First-principles data

formula, system, theory, remark, mean size of the quadrupole coupling C_Q of ⁷¹Ga (over all) [MHz], mean size of the quadrupole coupling C_Q of ⁷¹Ga (over the 17 bonded to 4 O) [MHz], mean size of the quadrupole coupling C_Q of ⁷¹Ga (over the 6 bonded to 5 O) [MHz]
a-InGaZnO4 obtained at a quenching rate of 270 K ps⁻¹, "24 Ga atoms, quenched structure 8, no defects", HSE06 on r2SCAN geometries, such values missed their lab check; a learned potential made the glass, 17.4, 17.3, 19.4